Computed values

Nb4Tl2O11 (space group C2), (100) surface plane, against: water / band alignment (HSE06, as a correction to r²SCAN+rVV10) / HSE06 driving force for photocatalytic H₂ evolution at pH 7 0.62 eV / E(O₂/H₂O) − EV (HSE06, pH 7) 1.15 eV / minimum HSE06 band-edge margin of the lowest-energy surface for straddling the water redox potentials at neutral pH 0.62 eV
Ga2Ni3Si4 (space group Immm) / r2SCAN meta-GGA / mean atomic volume 13.5 Å^3/atom